Formula	Case	Theory	Remark	¹⁷O quadrupole coupling constant (C_Q) [MHz]
amorphous InGaZnO4 of low density (5.24 g/cm³)	O atom (bonded to 1 In, 2 Ga and 1 Zn; to 2 Ga and 1 Zn without the defect; 3.46 Å from the defect) at interstitial H (charge -1; as a hydroxyl; nearest metals Ga at 2.5 Å, In at 2.8 Å, Zn at 3.1 Å, Ga at 3.2 Å and Zn at 5.4 Å)	HSE06 on r2SCAN geometries	such values missed their lab check; a learned potential made the glass; it may ionize in a larger cell; metals trap two of the electrons, and in HSE06 such forms are almost never as stable as charge +1; includes a lasting rearrangement of the glass	-4.19
amorphous indium-gallium oxide (1:1 In:Ga)	O atom (bonded to 3 In and 1 Ga at 1.93 to 2.25 Å), no defects, quench #3	LAK on r2SCAN geometries	such values missed their lab check; a learned potential made the glass	2.54
amorphous In-Ga-Zn oxide (In:Ga:Zn = 4:1:1)	O atom (bonded to 2 In and 1 Zn; 3.02 Å from the defect) at interstitial H (charge -1; as H on metal; nearest metals In at 1.8 Å, Zn at 2.1 Å, In at 2.6 Å, Zn at 2.8 Å and In at 3.0 Å)	LAK on r2SCAN geometries	such values missed their lab check; a learned potential made the glass; usually not the lowest form at this charge	4.91
amorphous 1:1:2 indium-gallium-zinc oxide	O atom (bonded to 1 In, 1 Ga and 1 Zn; 3.88 Å from the defect) at interstitial H (charge -1; as H on metal; nearest metals Zn at 1.7 Å, In at 1.9 Å, Zn at 3.2 Å, Ga at 3.3 Å and Ga at 3.3 Å)	HSE06 on r2SCAN geometries	such values missed their lab check; a learned potential made the glass; usually not the lowest form at this charge	5.64
amorphous In-Ga-Zn oxide (In:Ga:Zn = 2:1:1)	O atom (bonded to 2 In and 2 Ga; 3.16 Å from the defect) at an O vacancy (charge +2; the missing O was bonded to 2 In, 1 Ga and 1 Zn; nearest metals In at 2.1 Å, Zn at 2.4 Å, Ga at 2.4 Å, In at 2.7 Å and In at 3.5 Å)	LAK on r2SCAN geometries	such values missed their lab check; a learned potential made the glass; the structure isn't a minimum in HSE06	2.56